Simulation summary

## triclinic CrNb₃Se₆ (space group P1)
r²SCAN results
electric field gradient V_zz at Cr: 1.65 ×10²¹ V/m²
electric field gradient asymmetry η at the chromium nucleus: 0.89
magnitude of e²qQ/h at the Cr site: 5.98 MHz
highest Cr NQR frequency: 3.36 MHz

## tetragonal O₅Tl₄U (space group I4/m)
r²SCAN results
average electron effective mass: 48.00 mₑ

## monoclinic BaN₃PuSr (space group C2/c)
r²SCAN results
N_V (300 K): 2.1e+20 per cm³
ΔE to next VB (same spin): 0.00 eV
absolute VBM↑–VBM↓ separation: 0.30 eV

## monoclinic Ag₂Al₄Ba₃ (space group C2/m)
r²SCAN results
5p-projected electron count per Ba site in the occupied bands: 6.0
band center ε_5p − E_F of occupied Ba states: -13.97 eV
4d-projected electron count per Ag site in the occupied bands: 9.8
band center ε_4d − E_F of occupied Ag states: -5.06 eV
3p-projected electron count per Al site in the occupied bands: 2.8
band center ε_3p − E_F of occupied Al states: -1.87 eV

## CrMnCoGa (space group F-43m)
r²SCAN results
Cr 3d contribution to N(E_F) in states per eV per Cr atom: 0.43
Mn 3d contribution to N(E_F) in states per eV per Mn atom: 0.25
Co 3d contribution to N(E_F) in states per eV per Co atom: 0.34
Ga 4s contribution to N(E_F) in states per eV per Ga atom: 0.028
Ga 4p contribution to N(E_F) in states per eV per Ga atom: 0.23

## monoclinic CsRuSe₂ (space group C2/c)
r²SCAN+rVV10 results
electron effective mass m_n* (density of states): 5.4 mₑ
effective DOS N_c (T = 300 K): 3.1e+20 per cm³
spacing of the two lowest conduction bands in the spin channel of the CBM: 0.41 eV
hole mass: 1.7 mₑ
density of states effective mass of holes: 2.7 mₑ
N_V (300 K): 1.1e+20 per cm³

## cubic Bi₂InSn (space group Fm3̄m)
r²SCAN+rVV10 results
reflectivity at 450 nm: 80 %
reflectivity at 550 nm: 70 %
reflectivity at 633 nm: 80 %
reflectivity at 650 nm: 81 %

## orthorhombic CrKS₃ (space group Immm)
r²SCAN + SOC results
spin-orbit-induced spin splitting in the valence band: 0.00 meV
spin-splitting parameter α of the valence band: 0.00 eV Å
spin-orbit-induced spin splitting in the conduction band: 0.00 meV
CB spin-splitting coefficient α: 0.00 eV Å

## Zr4V2Zn3C3 (space group C2/c)
r²SCAN results
electric field gradient V_zz at V: 2.02 ×10²¹ V/m²
electric field gradient asymmetry η at the vanadium nucleus: 0.14
magnitude of e²qQ/h at the V site: 2.54 MHz
highest V NQR frequency: 0.544 MHz

## Ac6NpO12 (space group R-3)
r²SCAN results
saturation magnetic polarisation J_s: 0.034 T

## monoclinic CoLaO₆PbSb (space group Pc)
r²SCAN+U results
shortest Sb–O bond length: 1.98 Å
shortest Co–O bond length: 2.10 Å
shortest La–O bond length: 2.43 Å
shortest Pb–O bond length: 2.50 Å

## Ba6AuN (space group P-31m)
r²SCAN+rVV10 results
Ba atomic magnetic moment μ(Ba): 0.04 μ_B
Au atomic magnetic moment μ(Au): 0.06 μ_B
N atomic magnetic moment μ(N): 0.03 μ_B